First-principles data

When an interstitial C atom (C_i) in hexagonal HfB2 (hafnium diboride) (space group P6/mmm) (p(CH4) = p(H2) = 1 bar, assuming no compound formation) is calculated with PBEsol on rescaled r2SCAN geometries (remark: not checked against measurements), the log10 of the equilibrium concentration of dissolved C in atoms per host atom at 100 °C is -79.2, the log10 of the equilibrium concentration of dissolved C in atoms per host atom at 400 °C is -41.6 and the log10 of the equilibrium concentration of dissolved C in atoms per host atom at 800 °C is -24.0.
When an interstitial C atom (C_i) in trigonal Ta2N (ditantalum nitride) (space group P-31m) (C pushes one N aside and takes its lattice position, CH4/H2 atmosphere at 1 bar of each gas, barring compound formation) is calculated with DFT (r2SCAN) (remark: not checked against measurements; the lowest interstitial has a host atom off its site, which may take a high barrier to reach; in the undisturbed crystal it would dissolve less, bind to vacancies more strongly and perhaps move faster), the log10 of the equilibrium concentration of dissolved C in atoms per host atom at 100 °C is -3.1.